First-principles data

[HSE06 + spin-orbit coupling] orthorhombic Ca2Pd2Ge (calcium palladium germanide) (Fdd2, orthorhombic): undoped conductivity over relaxation time (a, 300 K) = 35 ×10¹⁸ per Ω m s, undoped conductivity over relaxation time (a, 600 K) = 52 ×10¹⁸ per Ω m s, undoped conductivity over relaxation time (a, 900 K) = 69 ×10¹⁸ per Ω m s, undoped conductivity over relaxation time (b, 300 K) = 73 ×10¹⁸ per Ω m s, undoped conductivity over relaxation time (b, 600 K) = 86 ×10¹⁸ per Ω m s, undoped conductivity over relaxation time (b, 900 K) = 100 ×10¹⁸ per Ω m s
[r2SCAN+rVV10 and r2SCAN] monoclinic ZnBeTe2 (zinc beryllium telluride) (Cm, monoclinic): strongest Raman line = 137 cm-1, strongest Raman line percent of area = 27, strongest Raman line efficiency = 390 ×10⁻⁹ per cm per sr, total Raman efficiency = 1500 ×10⁻⁹ per cm per sr, mean electronic permittivity = 7.38
[r2SCAN+rVV10] Rb2(OH)Br (P21/m): percent change of axes for 1 percent of volume (a) = 0.44, percent change of axes for 1 percent of volume (b) = 0.27, percent change of axes for 1 percent of volume (c) = 0.26
[PBEsol + spin-orbit coupling] hexagonal Sc3As2Te (P6_3/mmc, hexagonal): highest phonon energy = 34 meV
[r2SCAN meta-GGA] trigonal AlBaGeH (P3m1, trigonal): highest polar longitudinal frequency = 1380 cm-1
[r2SCAN meta-GGA] orthorhombic MgCa4Si2N6 (Fddd, orthorhombic): vibrational free energy (50 K) = 75 meV/atom, vibrational free energy (100 K) = 74 meV/atom, vibrational free energy (200 K) = 66 meV/atom, vibrational free energy (298 K) = 51 meV/atom, vibrational free energy (600 K) = -28 meV/atom, vibrational free energy (1000 K) = -188 meV/atom
[r2SCAN meta-GGA] sillenite-type Bi12SiO20: largest longitudinal e = 1.58 C/m², largest longitudinal d = 34.4 pC/N, largest shear d = 59.6 pC/N, size of hydrostatic d = 0.0 pC/N, largest longitudinal g = 76.4 mV m/N, largest thickness coupling k2 = 6.6 %
[r2SCAN+rVV10] monoclinic GaBa2AsO (P2_1/m, monoclinic), T = 600 K: median free path (heat carriers) = 5.8 nm, median speed (heat carriers) = 1.8 km/s, median lifetime (heat carriers) = 2.9 ps
[r2SCAN meta-GGA] Y2RhSi2 (C2/m): vibrational free energy (50 K) = 37 meV/atom, vibrational free energy (100 K) = 34 meV/atom, vibrational free energy (200 K) = 19 meV/atom, vibrational free energy (298 K) = -7 meV/atom, vibrational free energy (600 K) = -128 meV/atom, vibrational free energy (1000 K) = -347 meV/atom
[r2SCAN and r2SCAN+rVV10] rhombohedral As2Se2S (R3m, rhombohedral): refractive indices for light polarised (across c) = 5.515, refractive indices for light polarised (along c) = 3.592 [observed: As2Se2S (amorphous): refractive index = 2.7 (at 1550 nm)]
[r2SCAN+rVV10] monoclinic Cs2La2CeS6 (cesium lanthanum cerium sulfide) (C2/m, monoclinic): isochoric specific heat at 298 K = 0.297 J/(g K)
[r2SCAN meta-GGA] rhombohedral Sr3ErRhO6 (strontium erbium rhodium oxide) (R-3c, rhombohedral), T = 300 K: lattice thermal conductivity (a) = 4.4 W/(m K), lattice thermal conductivity (b) = 4.4 W/(m K), lattice thermal conductivity (c) = 7.8 W/(m K)
[r2SCAN meta-GGA] BiGa2Al(BO3)4 (C2): largest longitudinal e = 0.53 C/m², largest longitudinal d = 3.3 pC/N, largest shear d = 7.7 pC/N, size of hydrostatic d = 0.1 pC/N, largest longitudinal g = 30.2 mV m/N, largest thickness coupling k2 = 0.7 %
[r2SCAN + spin-orbit coupling] LiMgPO4 (Pnma), electrons: Seebeck coefficient at 600 K (doping 1e+18 per cm³) = -498 μV/K, Seebeck coefficient at 600 K (doping 1e+19 per cm³) = -302 μV/K, Seebeck coefficient at 600 K (doping 1e+20 per cm³) = -127 μV/K
[r2SCAN meta-GGA] BaZn2(BO3)2 (P212121): mean linear thermal expansion at 300 K = 7.6 ppm/K, mean linear thermal expansion from 300 to 1000 K = 8.9 ppm/K, fully quasi harmonic thermal expansion at 300 K = 7.9 ppm/K, mean Gruneisen parameter at 300 K = 0.74, thermal pressure at 300 K = 1.6 MPa/K, zero point swelling = 0.74 % of volume
[r2SCAN+rVV10] rhombohedral ordered Hf0.75Zr0.25S2 (R-3m, rhombohedral), T = 300 K: frequency below which heat is carried (50%) = 33 cm-1, frequency below which heat is carried (90%) = 102 cm-1
[HSE06 hybrid DFT] rhombohedral MgHfO3 (magnesium hafnium oxide) (R3c, rhombohedral): electronic permittivity = 3.67, refractive index = 1.91, birefringence = 0.024, reflectance below the gap = 0.098, electronic polarisability = 6.38 Å³ per formula unit
[r2SCAN + spin-orbit coupling] monoclinic Bi2AgSe3Cl (P2_1/m, monoclinic), mobile electrons (remark: The undoped crystal's own electrons and holes change the coefficient by 10 μV/K or more up to 10¹⁸ per cm³ at 600 K and up to 10¹⁹ at 900 K, and the second set's often at heavier doping and lower temperature too. Those values, of which some even have their sign reversed, hang on the gap, and on giving electrons and holes the same relaxation time. r2SCAN usually makes a gap too narrow. HSE06 gives these bands a gap of 0.81 eV): Seebeck coefficient at 300 K (doping 1e+18 per cm³) = -394 μV/K, Seebeck coefficient at 300 K (doping 1e+19 per cm³) = -209 μV/K, Seebeck coefficient at 300 K (doping 1e+20 per cm³) = -106 μV/K, Seebeck coefficient at 300 K (doping 1e+21 per cm³) = -23 μV/K
[HSE06 + spin-orbit coupling] monoclinic Bi2ScAlO6 (bismuth scandium aluminum oxide) (P2_1/c, monoclinic), mobile electrons: highest power factor over relaxation time (300 K) = 17 ×10¹⁰ W/(m K² s), highest power factor over relaxation time (600 K) = 36 ×10¹⁰ W/(m K² s), highest power factor over relaxation time (900 K) = 46 ×10¹⁰ W/(m K² s)
[r2SCAN+rVV10] moncheite (PtTe2): vibrational free energy (50 K) = 22 meV/atom, vibrational free energy (100 K) = 16 meV/atom, vibrational free energy (200 K) = -9 meV/atom, vibrational free energy (298 K) = -46 meV/atom, vibrational free energy (600 K) = -202 meV/atom, vibrational free energy (1000 K) = -469 meV/atom
[r2SCAN meta-GGA] tetragonal Mg2CdZnO4 (magnesium cadmium zinc oxide) (I-42m, tetragonal): rms displacement along one axis at 0 K (Mg) = 0.051 Å, rms displacement along one axis at 0 K (Cd) = 0.040 Å, rms displacement along one axis at 0 K (Zn) = 0.043 Å, rms displacement along one axis at 0 K (O) = 0.055 Å
[r2SCAN meta-GGA] orthorhombic Sr-Au-In compound SrAu3In3 (Pmmn, orthorhombic): superconducting gap = 0.036 meV, London penetration depth = 49 nm, coherence length = 3200 nm, Sommerfeld coefficient with phonon enhancement = 7.8 mJ/(K² mol of formula units), states of both spins at Fermi level = 0.33 per eV per atom, plasma energy = 4.8 eV
[r2SCAN meta-GGA] monoclinic ZrAs2O7 (C2/c, monoclinic): mean phonon frequency (Zr) = 225 cm-1, mean phonon frequency (As) = 333 cm-1, mean phonon frequency (O) = 463 cm-1
[r2SCAN + spin-orbit coupling] orthorhombic NbNiAs (niobium nickel arsenide) (Pnma, orthorhombic), free holes (remark: The undoped crystal's own electrons and holes change the coefficient by 10 μV/K or more up to 10²¹ per cm³ at 300 K, up to 10²¹ at 600 K and up to 10²¹ at 900 K, and the second set's often at heavier doping and lower temperature too. Those values, of which some even have their sign reversed, hang on the overlap, and on giving electrons and holes the same relaxation time. r2SCAN can close a real gap. HSE06 gives these bands no gap): Seebeck coefficient at 900 K (doping 1e+18 per cm³) = -2 μV/K, Seebeck coefficient at 900 K (doping 1e+19 per cm³) = -2 μV/K, Seebeck coefficient at 900 K (doping 1e+20 per cm³) = 1 μV/K, Seebeck coefficient at 900 K (doping 1e+21 per cm³) = 25 μV/K